Computed values

As<sub>2</sub>MgZr<sub>2</sub> [P4/mbm]; r2SCAN; lattice parameter a 7.344 Å; c-axis length 3.606 Å
PtS<sub>5</sub>Se<sub>3</sub>Sn<sub>3</sub> [P3m1]; r2SCAN+D3(BJ); lattice parameter a 3.690 Å
BeGeHgSe<sub>4</sub> [I-4], Sb<sub>Ge</sub> defect, 1 in 5; r2SCAN; lattice parameter a 5.753 Å; c-axis length 10.50 Å; doped-site bond distance d<sub>avg</sub>, averaged over the 4 nearest neighbours 2.640 Å; relative variation of the volume per atom 2.133 %
Hf<sub>2</sub>Ir<sub>3</sub>Sc<sub>2</sub> [C2/m]; r2SCAN (remark: doubtful: a label or description may not fit the structure that was computed); lattice parameter a 7.848 Å
Ni5ZnP [P4/mmm]; r2SCAN; lattice parameter a 3.561 Å; c-axis length 6.204 Å
Co<sub>3</sub>NiSi<sub>8</sub> [P4/mmm], As<sub>Si</sub> defect (next to 2 Co and 2 Ni), 1 in 32; r2SCAN; lattice parameter a 3.771 Å; c-axis length 10.68 Å; doped-site bond distance d<sub>avg</sub>, averaged over the 4 nearest neighbours 2.317 Å; relative variation of the volume per atom 0.571 %
Ti2VSn2S10 [C2/m]; r2SCAN+D3(BJ); lattice parameter a 30.33 Å; b lattice parameter 3.517 Å; c-axis length 5.790 Å; crystal density 3.790 g cm⁻³; mean NN distance 2.417 Å; conventional-cell β 90.09 deg
AgCu<sub>2</sub> [I4/mmm]; r2SCAN; lattice parameter a 2.747 Å; c-axis length 10.68 Å
wurtzite CdS, Ti<sub>Cd</sub> defect, 12.5% Ti; r2SCAN; lattice parameter a 4.153 Å; c-axis length 6.741 Å; doped-site bond distance d<sub>avg</sub>, averaged over the 4 nearest neighbours 2.473 Å; relative variation of the volume per atom -0.884 %
Al<sub>8</sub>C<sub>3</sub>N<sub>4</sub> [R-3m], As<sub>Al</sub> defect (next to 1 N), 1 in 24; r2SCAN; lattice parameter a 3.227 Å; c-axis length 55.79 Å; average nearest-neighbor distance at the doped site 1.888 Å; relative variation of the volume per atom 1.391 %
Pb<sub>4</sub>SeSnTe<sub>4</sub> [R-3m], Ge<sub>Sn</sub> defect, 1 in 4; r2SCAN; lattice parameter a 4.532 Å; c-axis length 55.55 Å; doped-site bond distance d<sub>avg</sub>, averaged over the 6 nearest neighbours 3.079 Å; relative variation of the volume per atom -0.869 %
Co<sub>7</sub>Ge<sub>3</sub>Si [P3m1]; PBEsol; lattice parameter a 3.883 Å; c-axis length 9.759 Å
Mg<sub>2</sub>RhZr [I4/mmm]; r2SCAN; lattice parameter a 4.332 Å; c-axis length 16.60 Å; crystal density 5.176 g cm⁻³; mean NN distance 2.831 Å; shortest interatomic distance d<sub>min</sub> 2.737 Å
GaNb [I4<sub>1</sub>/amd]; r2SCAN; lattice parameter a 3.654 Å; c-axis length 19.80 Å; crystal density 8.172 g cm⁻³; mean NN distance 2.529 Å; shortest interatomic distance d<sub>min</sub> 2.428 Å
CaGa<sub>4</sub>O<sub>7</sub> [C2/c], As<sub>O</sub> defect (site 3 of 4), 1 in 14; r2SCAN; lattice parameter a 13.20 Å; b lattice parameter 9.291 Å; c-axis length 5.761 Å; doped-site bond distance d<sub>avg</sub>, averaged over the 2 nearest neighbours 2.349 Å; relative variation of the volume per atom 3.908 %
SrPtH4 [Immm], Au substituting for Pt, 1 in 6; r2SCAN; lattice parameter a 4.257 Å; b lattice parameter 4.941 Å; c-axis length 7.099 Å; doped-site bond distance d<sub>avg</sub>, averaged over the 4 nearest neighbours 1.633 Å; relative variation of the volume per atom 0.914 %
Nb<sub>10</sub>Ti [C2/m], Mo<sub>Nb</sub> defect (site 1 of 5), 1 in 30; r2SCAN; lattice parameter a 13.53 Å; b lattice parameter 4.708 Å; c-axis length 7.094 Å; doped-site bond distance d<sub>avg</sub>, averaged over the 8 nearest neighbours 2.801 Å; relative variation of the volume per atom -0.488 %
Al<sub>2</sub>S<sub>4</sub>Sr [Cccm], Sn<sub>Al</sub> defect, 1 in 12; r2SCAN; lattice parameter a 6.028 Å; b lattice parameter 10.57 Å; c-axis length 10.59 Å; doped-site bond distance d<sub>avg</sub>, averaged over the 4 nearest neighbours 2.544 Å; relative variation of the volume per atom 1.722 %
Ba2RhAgN [P4/mmm]; r2SCAN; lattice parameter a 5.776 Å; c-axis length 3.796 Å; crystal density 6.548 g cm⁻³; mean NN distance 2.606 Å; average distance d<sub>avg</sub> from Ag to the 8 nearest atoms 3.456 Å
AlCo<sub>2</sub>Si<sub>2</sub> [P-3m1], Ga<sub>Co</sub> defect, 1 in 12; r2SCAN; lattice parameter a 3.947 Å; c-axis length 4.581 Å; doped-site bond distance d<sub>avg</sub>, averaged over the 11 nearest neighbours 2.581 Å; relative variation of the volume per atom 2.737 %
Cr<sub>2</sub>N<sub>6</sub>NbTi<sub>3</sub> [P3m1], Mo<sub>Nb</sub> defect, 1 in 4; r2SCAN; lattice parameter a 3.001 Å; c-axis length 14.62 Å; doped-site bond distance d<sub>avg</sub>, averaged over the 6 nearest neighbours 2.215 Å; relative variation of the volume per atom -0.175 %
Rh<sub>4</sub>Ru [C2/m]; r2SCAN; lattice parameter a 4.644 Å; b lattice parameter 2.682 Å; c-axis length 11.09 Å; crystal density 12.45 g cm⁻³; mean NN distance 2.668 Å; average distance d<sub>avg</sub> from Ru to the 12 nearest atoms 2.671 Å
CoIn<sub>6</sub> [P4/mmm], Pb<sub>In</sub> defect (site 2 of 3), 1 in 24; r2SCAN; lattice parameter a 4.449 Å; c-axis length 8.247 Å; doped-site bond distance d<sub>avg</sub>, averaged over the 12 nearest neighbours 3.371 Å; relative variation of the volume per atom 0.950 %
Cr3Al4 [I4/mmm]; PBEsol; lattice parameter a 2.992 Å; c-axis length 20.68 Å; crystal density 4.734 g cm⁻³; mean NN distance 2.520 Å; shortest interatomic distance d<sub>min</sub> 2.431 Å
La2AuCu4Si3 [C222], Al substituting for Si (5-fold site), 1 in 9; r2SCAN; lattice parameter a 6.000 Å; b lattice parameter 5.989 Å; c-axis length 9.912 Å; doped-site bond distance d<sub>avg</sub>, averaged over the 5 nearest neighbours 2.517 Å; relative variation of the volume per atom 0.813 %
NbRh [P4/mmm], In<sub>Nb</sub> defect, 6.25% In; r2SCAN; lattice parameter a 2.861 Å; c-axis length 3.832 Å; doped-site bond distance d<sub>avg</sub>, averaged over the 12 nearest neighbours 2.839 Å; relative variation of the volume per atom 0.343 %
In<sub>2</sub>N<sub>4</sub>ScY [P4mm]; HSE06; lattice parameter a 3.326 Å; c-axis length 9.228 Å; crystal density 6.824 g cm⁻³; mean NN distance 2.258 Å; shortest interatomic distance d<sub>min</sub> 2.223 Å
Pd13Ni2 [P-1]; r2SCAN; lattice parameter a 4.742 Å; b lattice parameter 6.705 Å; c-axis length 7.262 Å
6H-BaFeO<sub>3</sub> [P6<sub>3</sub>/mmc]; r2SCAN; lattice parameter a 5.626 Å; c-axis length 13.66 Å
NbO<sub>8</sub>TiW<sub>2</sub> [Pmm2], Sc<sub>W</sub> defect (site 2 of 2), 1 in 4; PBEsol; lattice parameter a 4.015 Å; b lattice parameter 6.345 Å; c-axis length 8.269 Å; doped-site bond distance d<sub>avg</sub>, averaged over the 5 nearest neighbours 2.006 Å; relative variation of the volume per atom 1.283 %
AlGaNiO<sub>4</sub> [Imma], In<sub>Ga</sub> defect, 1 in 4; r2SCAN (remark: not the ground state); lattice parameter a 5.755 Å; b lattice parameter 5.827 Å; c-axis length 8.277 Å; doped-site bond distance d<sub>avg</sub>, averaged over the 4 nearest neighbours 2.027 Å; relative variation of the volume per atom 2.966 %
NbTa<sub>2</sub>W<sub>5</sub> [P2/m], Hf<sub>Ta</sub> defect (next to 2 Nb, 2 Ta and 4 W), 12.5% Hf; r2SCAN; lattice parameter a 2.791 Å; b lattice parameter 9.077 Å; c-axis length 5.323 Å; doped-site bond distance d<sub>avg</sub>, averaged over the 8 nearest neighbours 2.826 Å; relative variation of the volume per atom 0.501 %